DFT results

Q: What does harmonic transition-state theory on r2SCAN+rVV10//rev-vdW-DF2 give for MoO2Cl2* → MoOCl2* + O* on Mo(110) already carrying 5.3 × 10¹⁴ Cl adatoms/cm² (1.12 nm² cell) (remark: the same calculation in rev-vdW-DF2 missed its lab check on clean surfaces' barriers; the layer rearranges into a higher form than its reference, and a lower one may exist; may be too fast, as any rise to the separated fragments isn't counted)?
A: The log10 of the reactive sticking coefficient at 300 °C, neglecting site blocking by the layer is 0.0.